First-principles data

HISS run on Mo3S2Se4, neutral S monovacancy (site 1 of 2) in a sheet, simulation box of 27 atoms finished: calculated largest spacing between adjacent energy levels near the Fermi level = 1.419 eV, calculated gap between the highest occupied and lowest unoccupied levels = 1.419 eV
HSE06 hybrid DFT run on CaMg2Ti2O7 (calcium magnesium titanium oxide) (space group Imm2), neutral Ti self-interstitial, simulation box of 24 atoms (remark: doubtful: the moment doesn't fit the electron count, so bands are partly filled on this k-mesh) finished: calculated largest spacing between adjacent energy levels near the Fermi level = 2.653 eV, calculated gap between the highest occupied and lowest unoccupied levels = 0.000 eV, total magnetization of the cell = 3 μB, maximum atom-resolved spin moment = 0.784 μB
HSE06 hybrid DFT run on MgPb2Se3 (magnesium lead selenide) (space group P-3m1) finished: calculated largest spacing between adjacent energy levels near the Fermi level = 0.876 eV, calculated gap between the highest occupied and lowest unoccupied levels = 0.876 eV
DD-PBE0 run on ordered Hf0.5Zr0.5S0.5Se1.5 (space group P-3m1) finished: calculated largest spacing between adjacent energy levels near the Fermi level = 0.806 eV, calculated gap between the highest occupied and lowest unoccupied levels = 0.806 eV
GW (G₀W₀@r2SCAN) run on In5Al2N2P5 (space group Imm2) finished: calculated largest spacing between adjacent energy levels near the Fermi level = 0.495 eV, calculated gap between the highest occupied and lowest unoccupied levels = 0.495 eV
HSE06 hybrid DFT run on B4PAsSb2 (space group I-42m), neutral Sb-on-As antisite, 32-atom cell finished: calculated largest spacing between adjacent energy levels near the Fermi level = 1.333 eV, calculated gap between the highest occupied and lowest unoccupied levels = 1.333 eV
HSE06 hybrid DFT run on CrZnSF5 (space group P1) finished: calculated largest spacing between adjacent energy levels near the Fermi level = 2.939 eV, calculated gap between the highest occupied and lowest unoccupied levels = 2.939 eV, maximum atom-resolved spin moment = 2.572 μB
DD-RSH-CAM run on β-Y2Si2O7 (space group C2/m), Ba substituting for Y, 1 in 6 finished: calculated largest spacing between adjacent energy levels near the Fermi level = 6.000 eV, calculated gap between the highest occupied and lowest unoccupied levels = 1.556 eV, total magnetization of the cell = 1 μB, maximum atom-resolved spin moment = 0.370 μB
B3LYP run on Ga14Se7Bi2Te12 (space group P1), closely spaced dopants (remark: doubtful) finished: calculated largest spacing between adjacent energy levels near the Fermi level = 0.703 eV
r2SCAN meta-GGA run on MgCdZnSe3 (magnesium cadmium zinc selenide) (space group P3m1) finished: calculated largest spacing between adjacent energy levels near the Fermi level = 1.591 eV, calculated gap between the highest occupied and lowest unoccupied levels = 1.591 eV
AM05 run on Ba2MgB2O6 (space group R-3m) finished: calculated largest spacing between adjacent energy levels near the Fermi level = 4.905 eV, calculated gap between the highest occupied and lowest unoccupied levels = 4.905 eV
N12 run on Mo4S5Te3 (space group Pm) finished: calculated largest spacing between adjacent energy levels near the Fermi level = 0.598 eV, calculated gap between the highest occupied and lowest unoccupied levels = 0.598 eV
DFT-LDA run on MgTiIrAl intermetallic (space group F-43m), Tl-for-Al substitution, Tl doping level: 25% finished: calculated largest spacing between adjacent energy levels near the Fermi level = 0.712 eV, calculated gap between the highest occupied and lowest unoccupied levels = 0.712 eV
HSE06+D3(BJ) run on ordered In0.625Ga0.375Se (space group Pm), neutral Se monovacancy (site 8 of 8), simulation box of 32 atoms finished: calculated largest spacing between adjacent energy levels near the Fermi level = 0.910 eV, calculated gap between the highest occupied and lowest unoccupied levels = 0.910 eV
HISS run on ordered In0.25Ga0.75As (space group Pmm2), neutral antisite As on the In sublattice, simulation box of 32 atoms finished: calculated largest spacing between adjacent energy levels near the Fermi level = 0.642 eV, calculated gap between the highest occupied and lowest unoccupied levels = 0.642 eV [experiment: In0.25Ga0.75As (alloy, F-43m): band gap 1.18 eV (film, strained on GaAs, optical measurement)]
DFT-LDA run on ordered Mg0.5Cd0.25Zn0.25O (space group Pm), neutral O monovacancy (site 6 of 8), simulation box of 64 atoms finished: calculated largest spacing between adjacent energy levels near the Fermi level = 1.067 eV, calculated gap between the highest occupied and lowest unoccupied levels = 1.067 eV
r2SCAN meta-GGA run on InGa3P4 (space group Amm2), Te substituting for P (next to 4 Ga), 1 in 16 finished: calculated largest spacing between adjacent energy levels near the Fermi level = 1.442 eV, calculated gap between the highest occupied and lowest unoccupied levels = 0.000 eV
PBE0@PBE run on InGa3Al2N6 (indium gallium aluminum nitride) (space group P3m1), neutral Ar in an interstitial position, simulation box of 36 atoms finished: calculated largest spacing between adjacent energy levels near the Fermi level = 2.894 eV, calculated gap between the highest occupied and lowest unoccupied levels = 2.894 eV
HISS run on Cd5HgSe6 (space group Cm) finished: calculated largest spacing between adjacent energy levels near the Fermi level = 1.603 eV, calculated gap between the highest occupied and lowest unoccupied levels = 1.603 eV
HISS run on tetragonal SrHfO3 (space group I4/mcm), Re substituting for Hf, 1 in 8 finished: calculated largest spacing between adjacent energy levels near the Fermi level = 3.801 eV, calculated gap between the highest occupied and lowest unoccupied levels = 3.801 eV, total magnetization of the cell = 3 μB, maximum atom-resolved spin moment = 1.802 μB [experiment: undoped SrHfO3 (cubic perovskite, Pm-3m): band gap 6.1 eV]
HSE06 hybrid DFT run on ordered Ge0.75Si0.25 (space group Pm), Ga-for-Ge substitution (site 3 of 12), 1-in-24 replacement finished: calculated largest spacing between adjacent energy levels near the Fermi level = 0.561 eV, calculated gap between the highest occupied and lowest unoccupied levels = 0.000 eV
HSE06 hybrid DFT run on Cs2BaThS4 (space group P2/m), As substituting for S (next to 1 Th), 12.5% As (remark: doubtful) finished: calculated largest spacing between adjacent energy levels near the Fermi level = 1.105 eV
rVV10 run on ordered Hf0.5Zr0.5SSe (space group P21/m), neutral Hf monovacancy, simulation box of 24 atoms finished: calculated largest spacing between adjacent energy levels near the Fermi level = 0.763 eV, calculated gap between the highest occupied and lowest unoccupied levels = 0.763 eV
HSE06 hybrid DFT run on Be2HgZnSe4 (space group Cm), As substituting for Se (next to 3 Be and 1 Zn), 12.5% As finished: calculated largest spacing between adjacent energy levels near the Fermi level = 1.728 eV, calculated gap between the highest occupied and lowest unoccupied levels = 0.000 eV